{"compound": "tetragonal LaVO4", "space_group": "I41/amd", "method": "DFT-r2SCAN", "theoretical density [g cm⁻³]": 4.62, "energy relative to the most stable decomposition products [meV per atom]": -172, "atomization energy per atom [eV atom⁻¹]": 6.61}